Computed values

At the HSE12 level, a Ca1 Cl3 Rb1(100) slab [P4/mbm, tetragonal] (7.4-Å-thick slab) shows a computed band gap E$_{g}$ of 6.7 eV.

According to r2SCAN+SOC, the (11-20) surface of CaHgBr2 [R-3m] (10.4 Å film) has a computed band gap E$_{g}$ of 3.3 eV.

According to r²SCAN, a C1 Cr1 Ga1 Nb1(11-20) slab [P6$_{3}$mc, hexagonal] (7.5-Å-thick slab) has a computed band gap E$_{g}$ of 0.0 eV.

At the SCAN+rVV10 level, NdAlH6 [R-3m] shows a computed band gap E$_{g}$ of 0.0 eV.